First-principles data

When FePt2Ni (P4/mmm) (-1.5% uniaxial strain along [001]) is calculated with HSEsol, the theoretical energy band gap is 0.00 eV.